r2SCAN predicts that the Pd-Pt-Sn compound PdPt2Sn4 (space group R-3m, No. 166) has an electrons per atom (filled shells, Sn 5p) of 2.5 and a band centre from the Fermi level (filled shells, Sn 5p) of -3.73 eV.
r2SCAN gives CaNi5Sn (space group Pnma) an electrons per atom (filled shells, Ni 3d) of 8.9, a band centre from the Fermi level (filled shells, Ni 3d) of -1.86 eV, an electrons per atom (filled shells, Sn 5s) of 1.5, a band centre from the Fermi level (filled shells, Sn 5s) of -8.24 eV, an electrons per atom (filled shells, Sn 5p) of 3.2 and a band centre from the Fermi level (filled shells, Sn 5p) of -3.75 eV.
r2SCAN+U gives the gallium vanadium oxide GaVO3 (space group Cmcm, No. 63) an electrons per atom (filled shells, O 2p) of 5.0 and a band centre from the valence band top (filled shells, O 2p) of -4.10 eV.
r2SCAN gives pyrite-type PbO2 (space group Pa-3) an electrons per atom (filled shells, Pb 6s) of 1.0, a band centre from the Fermi level (filled shells, Pb 6s) of -6.84 eV, an electrons per atom (filled shells, Pb 6p) of 0.9, a band centre from the Fermi level (filled shells, Pb 6p) of -3.16 eV, an electrons per atom (filled shells, O 2p) of 4.9 and a band centre from the Fermi level (filled shells, O 2p) of -1.83 eV.
r2SCAN gives Y2Pd4ZnSn3 (space group P-4m2) an electrons per atom (filled shells, Y 4d) of 2.0, a band centre from the Fermi level (filled shells, Y 4d) of -2.08 eV, an electrons per atom (filled shells, Pd 4d) of 9.3, a band centre from the Fermi level (filled shells, Pd 4d) of -3.39 eV, an electrons per atom (filled shells, Zn 3d) of 10 and a band centre from the Fermi level (filled shells, Zn 3d) of -7.25 eV.
r2SCAN gives the Hf-Pt-Au compound Hf2Pt9Au (space group P4/mmm, No. 123) an electrons per atom (filled shells, Hf 5d) of 2.9, a band centre from the Fermi level (filled shells, Hf 5d) of -3.86 eV, an electrons per atom (filled shells, Pt 5d) of 9.0, a band centre from the Fermi level (filled shells, Pt 5d) of -3.42 eV, an electrons per atom (filled shells, Au 5d) of 9.7 and a band centre from the Fermi level (filled shells, Au 5d) of -4.18 eV.
r2SCAN predicts that the Ta-Mn-Fe-Al compound TaMnFeAl (space group F-43m, No. 216) has an electrons per atom (filled shells, Al 3p) of 2.7 and a band centre from the Fermi level (filled shells, Al 3p) of -3.40 eV.
r2SCAN predicts that the La-Pt-Au compound La2PtAu (space group Pmc2_1, No. 26) has an electrons per atom (filled shells, Au 5d) of 9.5 and a band centre from the Fermi level (filled shells, Au 5d) of -5.22 eV.